Computed values

## BaZn3Al4 [P4/mmm]
DFT (PBEsol) results
remark: doubtful
mean density of states in a window of roughly ±0.4 eV centred on EF: 0.347 states/eV per atom

## Nb5Ge [Cmmm], neutral Nb vacancy (site 1 of 3), 24-atom cell, Ge-rich
SevenNet-0 (machine-learned potential) results
remark: doubtful: it relaxed to a cell whose proportions differ from the given one's by over 8%
E_f: 1.55 eV

## Ir₂IBr₅ [P1]
rVV10 results
isotropic shear modulus μ (Hill approximation): 12.19 GPa
Young's modulus (Voigt–Reuss–Hill average): 31.66 GPa
highest Gamma-point phonon wavenumber of the calculated cell: 205.8 cm^-1
enthalpy of mixing ΔH_mix from the C2/m end members IrI₃ and IrBr₃: 4.480 meV atom⁻¹
Poisson's ratio νH in the Hill approximation: 0.299

## Pt₈Zr(100) slab [I4/mmm], 8.4 Å thick film
DFT (PBEsol) results
γ_surf: 2.45 J/m2

## CuCoHf₂Ge₂ [P3m1]
AM05 results
mean density of states in a window of roughly ±0.2 eV centred on EF: 0.246 states/eV per atom

## Y₄CaSrS₈ [R3m], neutral sulfur vacancy defect (Vac_S) (next to 1 Sr and 3 Y), simulation box of 28 atoms
hybrid DFT (HSE06) results
average outward movement of the atoms coordinating the defect site: -0.069 Å
maximum atomic displacement in the host lattice: 0.171 Å

## SnCd₄S₃Te₂(112̄0) slab [R3m], 8.3 Å thick film
DFT (PBEsol) results
remark: doubtful: the cells may differ in a second way, such as a distortion that only some of them made, so their differences needn't come from the stated change
γ_surf: 0.23 J/m2

## YScPd2Ga2 [P-3m1]
hybrid DFT (HSE06) results
mean density of states in a window of roughly ±0.2 eV centred on EF: 0.413 states/eV per atom

## RhPd2Cu5 [I4/mmm], (100) surface, 7.6 Å film
DFT-LDA results
remark: doubtful: it includes the strain energy of another functional's geometry
γ_surf: 2.28 J/m2

## In3AsS3 [Cm], (010) surface, 4.0 Å film
rMS-RPBEl results
remark: doubtful
electron affinity χ: 4.04 eV

## Ti4FeNi [Cmmm]
DFT (PBEsol) results
θD^el: 457.6 K

## AlInAg₆ [R3̄]
hybrid DFT (HSE06) results
remark: doubtful: it includes the strain energy of another functional's geometry
ΔHf: -0.01 eV per atom

## ZrHfSe₁₀ [Amm2]
r2SCAN+D3(BJ)-ATM+SOC results
enthalpy of mixing ΔH_mix from the Cmcm end members ZrSe₅ and HfSe₅: 0.070 meV atom⁻¹

## Sr2PtPd3 [R-3m], neutral Pd vacancy, 24-atom cell, from the pure elements
PET-OMAD-S (machine-learned potential) results
E_f: 1.77 eV

## BaMnFeP2 [I-4m2]
DFT (PBEsol) results
transverse elastic wave velocity in the polycrystal: 2.842 km/s
θD^el: 363.4 K

## Hf₆SiBi₂ [P31m], neutral bismuth vacancy defect (Vac_Bi), 27-atom cell, chemical potentials of the pure elements
hybrid DFT (HSE06) results
remark: doubtful: it includes the strain energy of another functional's geometry
E_f: 3.43 eV

## Hf3ZrBi2P2 [P3m1]
HISS results
mean density of states in a window of roughly ±0.4 eV centred on EF: 0.215 states/eV per atom

## PtSnNb2S8, neutral Pt-on-Nb antisite (site 2 of 2) in a sheet, 36-atom cell
DFT (r2SCAN) results
thickness t measured between outermost atomic centres: 3.293 Å
average outward movement of the atoms coordinating the defect site: -0.073 Å
maximum atomic displacement in the host lattice: 0.210 Å

## Al₂B₄PAs₅ [Cm], antimony on the arsenic site (Sb_As) (site 3 of 5), 1 of 15 replaced
hybrid DFT (HSE06) results
computed largest gap near EF: 1.150 eV
computed E_LUMO − E_HOMO: 1.150 eV

## rock salt cadmium selenide, iodine on the selenium site (I_Se), 1 of 16 replaced
DFT (r2SCAN) results
substitution energy E_sub: 0.20 eV

## AlAu₂(001) slab [Pnma], 13.3 Å thick film
DFT-LDA results
work function: 4.95 eV

## Sc3GeS2 [P-3m1], (11-20) surface, 7.4 Å film
DFT-LDA results
computed band gap Eg: 0.00 eV

## wolframite-type GaTaO4 [P2/c], Fe substituting for Ga, 1 in 4
DFT (r2SCAN) results
cell length a: 4.607 Å
unit-cell edge length b: 5.587 Å
lattice parameter c: 4.975 Å
average nearest-neighbor distance at the 6-coordinate dopant site: 2.018 Å
atomic volume change ΔΩ/Ω0: 0.677 %

## Sc2Ge3S3Te3 [R3m], Pb substituting for Sc (3-fold site), 1 in 6
DFT-LDA results
remark: doubtful: it includes the strain energy of another functional's geometry
substitution energy E_sub: 2.90 eV

## CuMnTi₄ [P4/mmm], neutral copper-on-manganese antisite (Cu_Mn), simulation box of 24 atoms
PBEsol+DMFT results
max. long-lived d moment (PM state): 0.354 μB
largest instantaneous d-shell moment m_inst: 1.864 μB

## Cd₅S₃SeTe(010) slab [Imm2], 4.3 Å thick film
HISS results
computed band gap Eg: 2.65 eV

## inverse perovskite TlCa₃N, neutral calcium vacancy defect (Vac_Ca), simulation box of 40 atoms
DFT (r2SCAN) results
average outward movement of the atoms coordinating the defect site: 0.174 Å
maximum atomic displacement in the host lattice: 0.174 Å

## Ni₅Pt [P4/mmm]
r2SCAN+rVV10 results
atomic volume: 11.4 Å^3/atom

## silicon ditelluride (SiTe₂) [Ibam]
DFT-LDA results
remark: doubtful: it includes the strain energy of another functional's geometry
ΔHf: 0.06 eV per atom

## potassium dithiomolybdate (K₂MoO₂S₂) [C2/c], (001) slab, 8.2 Å thick film
hybrid DFT (HSE06) results
computed min. direct gap: 3.533 eV

## SnPb₅S₅Se [P3m1], tellurium on the selenium site (Te_Se), 1 of 4 replaced
MACE-MPA-0 (machine-learned potential) results
substitution energy E_sub: 0.45 eV

## Ru₂Ca₂O₇ [I4₁/amd], selenium on the ruthenium site (Se_Ru), 1 of 8 replaced
DFT (r2SCAN) results
cell length a: 7.167 Å
lattice parameter c: 10.15 Å
average nearest-neighbor distance at the 6-coordinate dopant site: 1.838 Å
atomic volume change ΔΩ/Ω0: -0.677 %